Calculations on the band of the Si-O stretch of O bonded to Hf and Si (mixed with the Hf-O stretch of O bonded to Hf and Si; one mode per cell) at the reacting site before the step O-HfBr3* + H2O → O-HfBr2(OH)* + HBr (earlier: HfBr4 binds at O-H and loses Br as HBr) on hydroxylated α-cristobalite SiO2(101) (single silanols, 4.9 OH/nm²) (cell covering 1.6 square nanometres) with rev-vdW-DF2 (remark: such values missed their lab check in r2SCAN+rVV10) yield a harmonic vibrational frequency of 993 1/cm.